First-principles data

When SnInAl3O8 (space group Cm, no. 8) is calculated with DFT (PBEsol), the E_form is -2.43 eV/atom.
When Zn3BeSTe3 (space group R3m, no. 160) is calculated with DFT-LDA, the E_form is -0.47 eV/atom.
When Zn2AgMg (space group I-4m2, no. 119) is calculated with HSE06 hybrid DFT (remark: doubtful: it includes the strain energy of another functional's geometry), the E_form is -0.07 eV/atom.
When InSr3O (space group Pm-3m, no. 221) is calculated with LAK, the E_form is -1.46 eV/atom.
When In3CuLa4 (space group Pmm2, no. 25) is calculated with DFT-LDA (remark: doubtful: it includes the strain energy of another functional's geometry), the E_form is -0.31 eV/atom.
When Cd2Zn2SSe2Te (space group Amm2, no. 38) is calculated with DFT (PBEsol), the E_form is -0.54 eV/atom.
When AgScBaTe3 (space group Cmcm, no. 63) is calculated with DFT (PBEsol), the E_form is -1.16 eV/atom.
When RuTiW4Ta4 (space group P-1, no. 2) is calculated with HSE06 hybrid DFT, the E_form is -0.14 eV/atom.